## ScZr2N3 (Pnnm)
r2SCAN meta-GGA results
net moment: 0.00 μB/atom

## Y₂Gd₂O₄TeF₂ (R3̄m)
r2SCAN meta-GGA results
net moment: 0.00 μB/atom

## Cu₇Rb₃O₅ (P6̄2c)
r2SCAN+U results
net moment: 0.00 μB/atom

## ScAl7N8 (P3m1)
r2SCAN meta-GGA results
net moment: 0.00 μB/atom

## Pt₃As₂Se₉ (P31m)
r2SCAN+D4 results
net moment: 0.00 μB/atom

## Cs₆Te (Fd3̄m)
r2SCAN meta-GGA results
net moment: 0.00 μB/atom

## InBa₂SbO₆ (Fm3̄m)
HSE06 hybrid DFT results
net moment: 0.00 μB/atom

## V₃CrLi₄O₈ (R3̄m)
r2SCAN+U results
net moment: 0.00 μB/atom

## PdPo (P6₃/mmc)
r2SCAN meta-GGA results
net moment: 0.00 μB/atom

## Tl₂HF₃ (Immm)
rev-vdW-DF2 results
net moment: 0.00 μB/atom

## Ir₃Si₂ (P3̄m1)
r2SCAN meta-GGA results
net moment: 0.00 μB/atom

## Li2Bi2Nb2O9 (P-3c1)
HSEsol results
net moment: 0.00 μB/atom